Sr₃RhN₃ (strontium rhodium nitride) (P6₃/m)
functional: HSEsol
density of states within about 0.4 eV of the Fermi level: 0.280 states/eV per atom

Sr₂AgCu₃P₄ (strontium silver copper phosphide) (P-4m2), neutral missing P atom (v_P) (site 2 of 3), 30-atom cell
functional: vdW-DF2
density of states within about 0.4 eV of the Fermi level: 0.351 states/eV per atom

AlB2-type ZrB₂, Zr-site Nb (Nb_Zr), 1 in 8
functional: HSEsol
density of states within about 0.4 eV of the Fermi level: 0.126 states/eV per atom

intermetallic CoCu (P3m1)
functional: PBEsol
density of states within about 0.4 eV of the Fermi level: 0.718 states/eV per atom
spin polarisation near the Fermi level: -50.47 %
largest spin moment on one atom: 1.683 μB

intermetallic WPt₁₄Pd (P4/mmm)
functional: PBEsol
density of states within about 0.4 eV of the Fermi level: 1.197 states/eV per atom

NiPtBi₂O₈ (nickel platinum bismuth oxide) (P2/m)
functional: r²SCAN
density of states within about 0.4 eV of the Fermi level: 0.189 states/eV per atom
spin polarisation near the Fermi level: -8.97 %
largest spin moment on one atom: 1.576 μB

Mg₂Ni₃Si Laves phase, neutral N interstitial (Nᵢ), 24-atom cell
functional: HSEsol
density of states within about 0.4 eV of the Fermi level: 0.294 states/eV per atom

Nb14WZn (P4/mmm), neutral Nb vacancy (site 2 of 5), 32-atom cell
functional: PBEsol
density of states within about 0.4 eV of the Fermi level: 1.043 states/eV per atom

ordered TiNiGe₀.₇₅Si₁.₂₅ (Pm)
functional: r2SCAN+rVV10
density of states within about 0.4 eV of the Fermi level: 0.588 states/eV per atom

intermetallic Ti₂NbZn (P4/mmm), neutral missing Ti atom (v_Ti), 32-atom cell
functional: HSE12s
density of states within about 0.4 eV of the Fermi level: 0.805 states/eV per atom

ZrSe3, Sb substituting for Se (3-fold site) in a sheet, 16.7% Sb
functional: WC
remark: doubtful: the cells may differ in a second way, such as a distortion that only some of them made, so their differences needn't come from the stated change
density of states within about 0.4 eV of the Fermi level: 0.305 states/eV per atom

Sc2Ag3 (I4/mmm), neutral Sc-on-Ag antisite (next to 6 Ag and 8 Sc), 25-atom cell
functional: r2SCAN+D3(BJ)-ATM+SOC
density of states within about 0.4 eV of the Fermi level: 0.752 states/eV per atom

Heusler ScAg₂In
functional: HSE06
density of states within about 0.4 eV of the Fermi level: 0.310 states/eV per atom

AuSb₄Te₇ (P-3m1)
functional: optB88-vdW
density of states within about 0.4 eV of the Fermi level: 0.347 states/eV per atom

MgTiIrPt (I-4m2), Ni substituting for Pt, 1 in 8
functional: r²SCAN
remark: doubtful: the average over energy may be far from the value at the Fermi level itself, and can even change the other way
density of states within about 0.4 eV of the Fermi level: 0.352 states/eV per atom

Mg₄Hf₄CuAg₃Zn₄ (P-43m)
functional: optB86b-vdW
remark: doubtful
density of states within about 0.4 eV of the Fermi level: 0.381 states/eV per atom

intermetallic WZnAl₂ (I-4m2), W-site Ta (Ta_W), 1 in 9
functional: r2SCAN+D3(BJ)-ATM
density of states within about 0.4 eV of the Fermi level: 0.201 states/eV per atom

intermetallic La₆CoZn₂ (P-62m), Zn-site Cu (Cu_Zn), 1 in 6
functional: r2SCAN+SOC
density of states within about 0.4 eV of the Fermi level: 1.128 states/eV per atom

intermetallic V₂CrRh₅ (Amm2)
functional: optB86b-vdW
remark: not the ground state
density of states within about 0.4 eV of the Fermi level: 0.970 states/eV per atom
spin polarisation near the Fermi level: -4.94 %
largest spin moment on one atom: 1.949 μB

intermetallic IrFe₈ (I4/mmm)
functional: HSE06
density of states within about 0.4 eV of the Fermi level: 0.503 states/eV per atom
spin polarisation near the Fermi level: -60.20 %
largest spin moment on one atom: 3.047 μB

Ge₃Bi₂Te₆ (P1)
functional: rVV10
density of states within about 0.4 eV of the Fermi level: 0.267 states/eV per atom

Ca₂Pd₄InSb₃ (calcium palladium indium antimonide) (P-4m2), neutral In antisite on the Pd site (In_Pd) (site 3 of 3), 30-atom cell
functional: PBEsol
density of states within about 0.4 eV of the Fermi level: 0.448 states/eV per atom

Nb₃VN₅ (niobium vanadium nitride) (Cm)
functional: AM05
density of states within about 0.4 eV of the Fermi level: 0.361 states/eV per atom

Hf₂TiNi₄Ge₄ (hafnium titanium nickel germanide) (Immm), neutral Ti antisite on the Ni site (Ti_Ni), 33-atom cell
functional: r2SCAN+rVV10
density of states within about 0.4 eV of the Fermi level: 0.513 states/eV per atom

Y3Ga (Cmmm)
functional: PBEsol
density of states within about 0.4 eV of the Fermi level: 1.136 states/eV per atom
shear modulus (Hill average): 28.05 GPa
Young's modulus (Hill average): 70.90 GPa
Poisson's ratio (Hill average): 0.264
longitudinal speed of sound in a polycrystal: 4.091 km/s
transverse speed of sound in a polycrystal: 2.317 km/s

intermetallic Sr₂Ca₃Ir₂ (P-1)
functional: r2SCAN+D3(BJ)+SOC
density of states within about 0.4 eV of the Fermi level: 0.480 states/eV per atom

Ir2CoNi (I4/mmm)
functional: r²SCAN
density of states within about 0.4 eV of the Fermi level: 1.046 states/eV per atom
spin polarisation near the Fermi level: 10.14 %
largest spin moment on one atom: 2.031 μB

ordered Hf₀.₅Ti₀.₅Cr₂ (F-43m), neutral Hf antisite on the Ti site (Hf_Ti), 24-atom cell
functional: HSE06
density of states within about 0.4 eV of the Fermi level: 0.435 states/eV per atom

intermetallic Hf₂Mn₃Ga (P6₃/mmc), Ga-site Al (Al_Ga), 1 in 6
functional: r²SCAN
density of states within about 0.4 eV of the Fermi level: 0.843 states/eV per atom

intermetallic Mg₅ZnGa₆ (Immm)
functional: r²SCAN
density of states within about 0.4 eV of the Fermi level: 0.325 states/eV per atom

Sr₂NiSi₃ (strontium nickel silicide) (Pmm2)
functional: r2SCAN+rVV10
density of states within about 0.4 eV of the Fermi level: 0.385 states/eV per atom

WMo₂CrN₄ (tungsten molybdenum chromium nitride) (P-6m2), neutral missing W atom (v_W), 32-atom cell
functional: PBEsol
density of states within about 0.4 eV of the Fermi level: 0.498 states/eV per atom